Simulation summary

[r2SCAN] hexagonal ScAl3B8 (P6/mmm): density = 3.349 g/cm3, nearest-neighbor distance averaged over all atoms = 1.949 Å, unit cell dimension a = 6.052 Å, unit-cell edge length c = 3.320 Å, average distance d_avg from Sc to the 12 nearest atoms = 2.430 Å, average distance d_avg from Al to the 12 nearest atoms = 2.404 Å